DFT results

- Fe3Pt8 (C2/m): AM05 (remark: doubtful: it includes the strain energy of another functional's geometry) formation energy -0.1 eV/atom
- BaMg2LaNi (P4/mmm): BEEF-vdW formation energy -0.1 eV/atom
- KNaSrCaBr6 (R3): DFT-PBEsol formation energy -2.0 eV/atom
- VSn4S6Se4 (P3m1): optB88-vdW (remark: doubtful: it includes the strain energy of another functional's geometry) formation energy -0.5 eV/atom